Calculated properties

* GaSe (#194), (10-10)-oriented surface, 9.9 Å thick layer: MACE-MPA-0 (machine-learned potential) surface energy γ 0.23 J/m²
* NiFeMn (#156), (11-20)-oriented surface, 4.9 Å thick layer: r2SCAN meta-GGA (remark: doubtful: it includes the strain energy of another functional's geometry) surface energy γ 3.09 J/m²
* InGaAlAs3 (P3m1), (11-20) surface, 6.2 Å film: GGA-PBE surface energy γ 0.57 J/m²
* MgK2Cl4 (#139), (1 0 0)-oriented surface, 4.9 Å thick layer: PBE+D3(BJ) (remark: doubtful: it includes the strain energy of another functional's geometry) surface energy γ 0.27 J/m²
* Ti5HfN6 (#12), (1 0 0)-oriented surface, 19.4 Å thick layer: GGA-PBE surface energy γ 1.54 J/m²
* Ni2ScLuSb2 (#160), (11-20)-oriented surface, 8.6 Å thick layer: r2SCAN meta-GGA (remark: doubtful: it includes the strain energy of another functional's geometry) surface energy γ 1.48 J/m²
* AlGa4As4Sb (#44), (1 0 0)-oriented surface, 6.2 Å thick layer: GGA-PBE surface energy γ 0.59 J/m²
* AlSrGe (#187), (11-20)-oriented surface, 6.5 Å thick layer: GGA-PBE surface energy γ 0.79 J/m²
* D019 SnMg3, (0001)-oriented surface, 7.8 Å thick layer: PET-OMat-S (machine-learned potential) surface energy γ 0.49 J/m²
* VTiSi2 (#71), (1 0 0)-oriented surface, 3.4 Å thick layer: r2SCAN meta-GGA (remark: doubtful: it includes the strain energy of another functional's geometry) surface energy γ 1.92 J/m²
* RuNiGeSi (P21), (100) surface, 9.4 Å film: PET-OMat-S (machine-learned potential) surface energy γ 1.45 J/m²
* bcc Fe (#229), (0 0 1)-oriented surface, 4.3 Å thick layer: GGA-PBE surface energy γ 2.53 J/m² [measured: Fe (δ, Im-3m): mean surface energy 2.08 J/m² (at the melting point)]